Computed values

Calculations on ordered Sn-for-Al substitution (1 per 8 Al sites) in AlN (aluminum nitride) [P6<sub>3</sub>mc, hexagonal] (wurtzite structure, neutral Al7SnN8 cell of symmetry P3m1, in shear on (10-10) along [-12-10], other stresses relaxed) with r2SCAN meta-GGA (remark: run without spin, though a magnetic state lies lower at the highest stress) yield an Al-N bond length (most elongated bond of this type) under a shear strain of 0% of 1.934 Å, an Al-N bond length (most elongated bond of this type) under a shear strain of 1.4% of 1.942 Å, an Al-N bond length (most elongated bond of this type) under a shear strain of 2.4% of 1.945 Å, an Al-N bond length (most elongated bond of this type) under a shear strain of 3.5% of 1.949 Å, an Al-N bond length (most elongated bond of this type) under a shear strain of 7% of 1.961 Å and an Al-N bond length (most elongated bond of this type) under a shear strain of 10.5% of 1.975 Å.